## Rh(100) on cubic CdS(100)
r²SCAN+rVV10 results
minimum distance across the interface d_min: 2.29 Å
interface dipole: -1.36 eV

## HfW2(100) on Cu2ZnSnS4(100)
r²SCAN+rVV10 results
minimum distance across the interface d_min: 2.35 Å
interface dipole: -0.83 eV

## Nb(110) on MgAl2O4(110)
r²SCAN+rVV10 results
minimum distance across the interface d_min: 2.20 Å
interface dipole: 1.52 eV

## CrB(010) on MgGeO3(110)
r²SCAN+rVV10 results
minimum distance across the interface d_min: 1.72 Å
interface dipole: 0.10 eV